Within r2SCAN, a Zn atom (neighbours O at 1.91, 2.01, 2.07 and 2.34 Å; nearest metal Ga at 2.98 Å; 2.04 Å from the defect) at an O vacancy (charge +2; the missing O was bonded to 1 In, 1 Ga and 1 Zn; nearest metals Zn at 2.0 Å, Ga at 2.3 Å, In at 2.5 Å, Ga at 3.1 Å and Ga at 3.3 Å) in InGaZnO$_{4}$ (amorphous) (remark: such values missed their lab check; a learned potential made the glass) is found to have a quadrupole coupling C_Q of ⁶⁷Zn of 39.7 MHz and a field-gradient asymmetry η of 0.13.